cubic MnZrF6 (space group Fm-3m)
functional: GGA-PBEsol
net moment: 0.62 μB/atom

Ga6P3AsSb2 (space group #156)
functional: r²SCAN0
calculated band gap: 1.20 eV